the GaIn$_2$PSb$_2$ (010) surface (Imm2) (6.7 Å film) was studied in PBE+D3(BJ), where its γ$_{surf}$ equals 0.64 J m⁻². Within GGA-PBEsol, the pyrite iridium disulfide (001) surface (5.7 Å film) is found to have a γ$_{surf}$ of 0.90 J m⁻².